orthorhombic KAlO2, -1.6% biaxial strain parallel to (001) by r2SCAN → strain energy 2.446 meV/atom, direction-averaged in-plane stress σ_ip (positive for tension) -1.758 GPa
ordered chalcopyrite ZnSnP2, +2% biaxial strain parallel to (110) by PET-OMAD-S (machine-learned potential) → strain energy 7.717 meV/atom, direction-averaged in-plane stress σ_ip (positive for tension) 2.726 GPa
Mn5In (space group Cmmm), +2% uniaxial strain along [010] by MACE-MPA-0 (machine-learned potential) → strain energy 1.262 meV/atom, stress along the uniaxial loading direction (positive for tension) 1.597 GPa
antifluorite Mg2C, uniaxial ε_[111] = +2%, ε_⊥ = 0 by PET-OMat-S (machine-learned potential) → strain energy 1.942 meV/atom, stress along the uniaxial loading direction (positive for tension) 2.290 GPa
ZrSnS2Se2 (space group Cm), +1.5% biaxial strain parallel to (010) by r2SCAN → strain energy 2.764 meV/atom, direction-averaged in-plane stress σ_ip (positive for tension) 1.190 GPa
PF3 (space group Ama2), +1.5% biaxial strain parallel to (100) by rev-vdW-DF2 → strain energy -0.447 meV/atom, direction-averaged in-plane stress σ_ip (positive for tension) 0.242 GPa
Ga3PAsSb (space group P3m1), under uniaxial strain of +1% in the [0001] direction by PBEsol → strain energy 0.823 meV/atom, stress along the uniaxial loading direction (positive for tension) 1.219 GPa
Lu3Cu3SeS5 (space group P31m), shear strain of +1.5% between the [1-100] and [11-20] directions by SevenNet-0 (machine-learned potential) → strain energy 0.490 meV/atom, τ 0.519 GPa
cubic Hf3N4, -3% biaxial strain parallel to (110) by r2SCAN → strain energy 27.05 meV/atom, direction-averaged in-plane stress σ_ip (positive for tension) -13.46 GPa
Sr3AsClBr2 (space group P4/mmm), +0.5% biaxial strain parallel to (001) by MACE-MPA-0 (machine-learned potential) → strain energy 0.448 meV/atom, direction-averaged in-plane stress σ_ip (positive for tension) 0.408 GPa
TiNi5 (space group Cmmm), +1.5% biaxial strain in (001), no Poisson relaxation by SevenNet-l3i5 (machine-learned potential) → strain energy 5.964 meV/atom, direction-averaged in-plane stress σ_ip (positive for tension) 5.413 GPa
moganite (SiO2) (space group C2/c), +0.8% biaxial strain in the (010) plane by MACE-MPA-0 (machine-learned potential) → strain energy 0.566 meV/atom, direction-averaged in-plane stress σ_ip (positive for tension) 0.916 GPa
La4AsPTe2 (space group Pmm2), -1% biaxial strain parallel to (001) by PET-MAD-S 1.6 (machine-learned potential) → strain energy 2.063 meV/atom, direction-averaged in-plane stress σ_ip (positive for tension) -1.066 GPa
Nb2MoRu4Ag (space group P4/mmm), -3% biaxial strain parallel to (001) by r2SCAN (remark: doubtful) → strain energy 8.032 meV/atom
Cs4CdZnGe2 (space group C2/m), +1.5% biaxial strain in the (001) plane by PBEsol → strain energy 1.137 meV/atom, direction-averaged in-plane stress σ_ip (positive for tension) 0.330 GPa
alpha-PbO2-type GeO2, -2% biaxial strain parallel to (010) by MS-B86bl → strain energy 12.84 meV/atom, direction-averaged in-plane stress σ_ip (positive for tension) -9.132 GPa
ZrTe5 (space group Cmcm), -1.5% uniaxial strain along [001] by LDA → strain energy 1.619 meV/atom, stress along the uniaxial loading direction (positive for tension) -1.108 GPa
RhNiCu3Al5 (space group P4mm), +2% biaxial strain in the (100) plane, other dimensions held by SevenNet-0 (machine-learned potential) → strain energy 9.389 meV/atom, direction-averaged in-plane stress σ_ip (positive for tension) 5.363 GPa
CdAl4Sb4Se (space group R3m), under uniaxial strain of +1.2% in the [11-20] direction by PET-MAD-S 1.6+D3(BJ) (machine-learned potential) → strain energy 0.879 meV/atom, stress along the uniaxial loading direction (positive for tension) 0.803 GPa
rhombohedral Al4C3, shear strain of +3.38% between the [0001] and [11-20] directions by SevenNet-l3i5+D3(BJ) (machine-learned potential) → strain energy 4.125 meV/atom, τ 3.426 GPa
ordered PbSe0.5S0.5 (space group P4/mmm), -1.5% biaxial strain parallel to (001) by LDA → strain energy 6.516 meV/atom, direction-averaged in-plane stress σ_ip (positive for tension) -2.739 GPa
columbite-type SnO2, under uniaxial strain of -1.2% in the [001] direction by SevenNet-l3i5 (machine-learned potential) → strain energy 1.144 meV/atom, stress along the uniaxial loading direction (positive for tension) -2.460 GPa
Zr7C3N4 (space group R-3m), under uniaxial strain of -1.5% in the [11-20] direction by PET-MAD-S 1.6 (machine-learned potential) → strain energy 3.240 meV/atom, stress along the uniaxial loading direction (positive for tension) -5.397 GPa
tetragonal CaTiO3 (space group I4/mcm), shear strain of +0.75% between the [100] and [001] directions by rigid-ion Morse (force field) → strain energy -2.114 meV/atom, τ 1.181 GPa
Ba3MoO6 (space group C2/m), shear strain of +6.75% between the [100] and [010] directions by PET-MAD-S 1.6 (machine-learned potential) → strain energy 3.009 meV/atom, τ 0.980 GPa
Ga2STe2 (space group C2/m), shear strain of +3.6% between the [001] and [010] directions by MACE-MPA-0+D3(BJ) (machine-learned potential) → strain energy 1.049 meV/atom, τ 0.306 GPa
La2Y3LuO9 (space group P3m1), +0.8% biaxial strain parallel to (10-10) by r2SCAN → strain energy 0.498 meV/atom, direction-averaged in-plane stress σ_ip (positive for tension) 0.824 GPa
CH7N7O4 (space group Pc), +0.75% biaxial strain parallel to (001) by rVV10 → strain energy 0.058 meV/atom, direction-averaged in-plane stress σ_ip (positive for tension) 0.132 GPa
NiTiO3 (space group R32), -3% biaxial strain parallel to (0001) by SevenNet-l3i5 (machine-learned potential) (remark: not the ground state) → strain energy 17.38 meV/atom, direction-averaged in-plane stress σ_ip (positive for tension) -9.176 GPa
SrSnO3 (space group Imma), +1% biaxial strain parallel to (100) by rigid-ion Morse (force field) → strain energy 2.467 meV/atom, direction-averaged in-plane stress σ_ip (positive for tension) 2.912 GPa
NaBeAs (space group P63/mmc), +2% biaxial strain in the (10-10) plane by PET-OMAD-S (machine-learned potential) → strain energy 4.779 meV/atom, direction-averaged in-plane stress σ_ip (positive for tension) 1.980 GPa
TiSiO4 (space group Pmmm), -3% biaxial strain in (001), no Poisson relaxation by PBEsol → strain energy 41.50 meV/atom, direction-averaged in-plane stress σ_ip (positive for tension) -25.35 GPa